Computed values

compound  symmetry  theory  compression modulus [GPa]
Rb3Pd9Ge4Si2  Cm  r²SCAN  90
KAc2Te3  P63/mmc  r2SCAN+rVV10  33
CrGeO5  P4/n  r2SCAN+rVV10  50
Pb2NiF6  P-3  r2SCAN+U+rVV10  83
GeSi3C4  I-42m  r2SCAN+rVV10  220
SrGa2Te4  I422  r2SCAN+rVV10  29
Mg4CdO5  I4/m  r²SCAN  161
V2Pt  Cmcm  r²SCAN  185
YRu2P2  I4/mmm  r²SCAN  171
Ca3BiCuTi3O12  P1  r²SCAN  163
Nb3WC4  Pm-3m  r2SCAN+rVV10  335
LiHgI3  I-4  r2SCAN+rVV10  15
Hf3ZrSi2  Cmmm  r²SCAN  143
ReGe2  I4/mmm  r²SCAN  186
PbLa2O4  R-3m  r2SCAN+U  112
PbHf2Ge9O24  P-31m  r²SCAN  232